Computed values

Task: estimate the DFT-HSE06 result for the (0 0 1) surface plane of Ge1 S2 Sc3 (space group Immm, no. 71) (16.7 Å film).
Answer: density of states N(E) averaged over approximately EF ± 0.2 eV 0.293 states/eV per atom

Task: estimate the mBEEF result for Ba1 Ga2 In1 Zn1 (space group Imm2, no. 44).
Answer: density of states N(E) averaged over approximately EF ± 0.2 eV 0.368 states/eV per atom

Task: estimate the optB88-vdW result for the (1 1 0) surface plane of Ge1 Pd1 Y2 (space group P2₁/m, no. 11) (10.0 Å film).
Answer: density of states N(E) averaged over approximately EF ± 0.2 eV 0.860 states/eV per atom

Task: estimate the DFT-r2SCAN result for the (1 0 0) surface plane of As1 Y1 Zr1 (space group I4/mmm, no. 139) (4.0 Å film).
Answer: density of states N(E) averaged over approximately EF ± 0.2 eV 1.362 states/eV per atom

Task: estimate the TM result for the (0 1 0) surface plane of Hf2 O1 (space group Pnnm, no. 58) (8.5 Å film).
Answer: density of states N(E) averaged over approximately EF ± 0.2 eV 0.963 states/eV per atom

Task: estimate the DFT-r2SCAN result for the (11-20) surface of NiCuAl3 (space group R3m) (5.5 Å film) (remark: doubtful).
Answer: density of states N(E) averaged over approximately EF ± 0.2 eV 0.413 states/eV per atom

Task: estimate the DFT-r2SCAN result for the (1 0 1) surface plane of Ta4 W5 (space group I4/mmm, no. 139) (6.1 Å film).
Answer: density of states N(E) averaged over approximately EF ± 0.2 eV 0.818 states/eV per atom

Task: estimate the HSE03 result for the (112̄0) surface plane of Cu2 Ni1 Ru1 (space group R3m, no. 160) (3.9 Å film) (remark: doubtful: the cells may be in different spin or electronic states, so their differences needn't come from the stated change).
Answer: density of states N(E) averaged over approximately EF ± 0.2 eV 0.310 states/eV per atom